{"formula": "a free-standing (100) film of 6 cation layers cut from polar orthorhombic (Pca21) ZrO2", "case": "polar axis c, 1×2 cell, bare, doped with 1 Ge for Zr per 51 Å² cell, dopants in the second cation layer", "xc": "PBEsol on r2SCAN+rVV10 geometries", "remark": "not checked against measurements; includes the doped film's leaving its phase", "Ge solution energy with rutile GeO2 as reactant and monoclinic ZrO2 as product [eV per Ge]": -0.218, "doping-induced change in the vacuum level difference (dopant-side surface minus opposite surface) [eV]": -0.04}
{"formula": "slab model of the tetragonal Hf0.5Zr0.5O2 (101) surface (P42/nmc, free-standing, 6 cation layers)", "case": "indexed on a 3.6 × 3.6 × 5.2 Å cell, Hf and Zr in alternate planes, bare, doped with 1 Ge for Hf per 45 Å² cell, dopants in the second cation layer", "xc": "one-shot HSE06 on r2SCAN+rVV10 orbitals and geometries", "remark": "not checked against measurements", "Ge solution energy with rutile GeO2 as reactant and monoclinic HfO2 as product [eV per Ge]": 0.062}